Calculated properties

At the DFT-HSE06 level, V_O–F complex near the a-SiO2/a-InGaZnO4 interface, model 2 (5.7 Å from interface 1 on the amorphous SiO2 side) (remark: one site in one model; not checked against measurements) shows a binding energy (positive if bound) relative to interstitial F 5.4 Å into the amorphous SiO2, Fermi level at the VBM of amorphous InGaZnO4 of 2.67 eV, an energy to release F to an interstitial site 5.4 Å into amorphous SiO2, Fermi level at mid-gap of amorphous InGaZnO4 of 3.98 eV and an Eb(F) referenced to F interstitial 5.4 Å inside a-SiO2, bound > 0, EF = EC of a-InGaZnO4 of 2.67 eV.